At the optB88-vdW level, Mg3MoO6 in #146 shows a volume of 10.8 Å3/atom.

According to HSE06+D3, HfZr3Se12 in #8 (-1.5% uniaxial strain along [010]) has a volume of 23.9 Å3/atom.

According to r²SCAN+D3(BJ), C14H16N2S6 in #2 (at 4 GPa) has a volume of 9.3 Å3/atom.

At the r2SCAN level, NbMoWPt2Si6 in P1 (P1 order with 100% unlike pairs) shows a volume of 14.5 Å3/atom.

According to r2SCAN, TlSnSbBr6 in #149 (-2.4% biaxial strain in the (0001) plane) has a volume of 38.0 Å3/atom.

At the r²SCAN+D3(BJ) level, As8SeS5 in C2/m shows a volume of 21.5 Å3/atom.

At the PBEsol level, In2ScAl2N5 in #119 shows a volume of 13.1 Å3/atom.

According to PET-OMat-S (machine-learned potential), CoNi4Ag3 in #65 has a volume of 13.3 Å3/atom.